Computed values

GGA-PBEsol gives a B-on-C substitution in Mn$_3$SnC [Pm$\bar{3}$m] (1 in 7) a density of states N(E) averaged over approximately E$_F$ ± 0.4 eV of 0.828 states/eV per atom, a spin polarisation in the vicinity of the Fermi level of -30.67 %, a total spin moment per cell of 22.35 μB and a maximum local spin moment of 1.059 μB.
WC predicts that Cu$_2$ICl [P$\bar{4}$m2] has a maximum zone-centre phonon frequency ω$_{max}$ of the modelled cell of 216.3 1/cm.
PET-OMat-S (machine-learned potential) gives Co$_2$PtRh$_{12}$ [I4/m] a cell volume per atom of 13.8 Å3/atom.
HSE06+D3 gives a sheet of HfPtS3Se [Pm] (2 layers) an average distance from each atom to its closest neighbor of 2.424 angstrom, a z$_{max}$ − z$_{min}$ of the atomic positions of 9.089 angstrom and an average spacing between adjacent layers of 6.067 angstrom.